First-principles data

MoGaAl intermetallic (P-1, no. 2)
functional: r2SCAN
enthalpy of formation: -0.17 eV/atom

NbW intermetallic (Fd-3m, no. 227)
functional: r2SCAN
enthalpy of formation: -0.06 eV/atom

Mg5CuIn4 intermetallic (P4/mmm, no. 123)
functional: r2SCAN
enthalpy of formation: -0.11 eV/atom

ordered Ag2Te0.75Se0.25 (P1, no. 1)
functional: r2SCAN
enthalpy of formation: -0.09 eV/atom

LaCrGa5 (P4/mmm)
functional: r2SCAN
enthalpy of formation: -0.31 eV/atom

hafnium vanadium germanide Hf2V3Ge4 (P2_1/c, no. 14)
functional: r2SCAN
enthalpy of formation: -0.61 eV/atom

MgCo4Ga3 intermetallic (R-3m, no. 166)
functional: r2SCAN
enthalpy of formation: -0.12 eV/atom

ZrTaIr6 intermetallic (P4/mmm, no. 123)
functional: r2SCAN
enthalpy of formation: -0.79 eV/atom

sodium cobalt fluoride Na5CoF8 (Cmmm, no. 65)
functional: r2SCAN+U
enthalpy of formation: -2.75 eV/atom

Th3SnC (Cmcm)
functional: r2SCAN
enthalpy of formation: -0.49 eV/atom

Fe2Pd4Pt3 (C2/m)
functional: r2SCAN
enthalpy of formation: -0.18 eV/atom

holmium nickel silicide HoNi2Si2 (I4/mmm, no. 139)
functional: r2SCAN
enthalpy of formation: -0.89 eV/atom

potassium sodium cobalt chloride K3NaCo2Cl8 (P-3m1, no. 164)
functional: r2SCAN+U+rVV10
enthalpy of formation: -1.68 eV/atom

C13H9AlBCl6N (P-1, no. 2)
functional: r2SCAN+rVV10
enthalpy of formation: -0.40 eV/atom

AlCu2Se2S (Cc, no. 9)
functional: r2SCAN
enthalpy of formation: -0.63 eV/atom

MnCu14Au intermetallic (Amm2, no. 38)
functional: r2SCAN
enthalpy of formation: 0.01 eV/atom